First-principles data

At the HSE level, a (111)-oriented surface of PdRb2F6 (#225) (d_slab = 14.8 Å) shows an EA of 3.88 eV.
According to HISS, a (11-20)-oriented surface of SnInBr3 (#161) (d_slab = 11.9 Å) (remark: doubtful: the cells may differ in a second way, such as a distortion that only some of them made, so their differences needn't come from the stated change) has an EA of 3.35 eV.
At the HSE level, the (010) surface of Ge9C (Cm) (7.7 Å film) shows an EA of 4.43 eV.
According to revTPSS, a (110) thin film of AgBr (thickness of about 14 Å, with substitution of the outermost Ag by Na) has an EA of 3.01 eV.